Q: What does HSE06 ΔSCF on r2SCAN geometries give for substitutional Mg on the Hf site complexed with substitutional C on the O site in monoclinic hafnium(IV) oxide (charge +2, on the O site with 3 Hf at 2.04 to 2.14 Å, atom: C with 2 O at 1.31 to 1.34 Å, 1 Mg at 2.34 Å and 2 Hf at 2.41 to 2.61 Å, part of the defect) (remark: such values missed their lab check)?
A: The core-level C 1s binding-energy shift (relative to interstitial C at charge +4) is -3.21 eV.